First-principles data

Within rMS-RPBEl, monoclinic Mg13Mn (C2/m, #12) (remark: not the ground state; doubtful: it includes the strain energy of another functional's geometry) is found to have a formation energy of 0.05 eV per atom.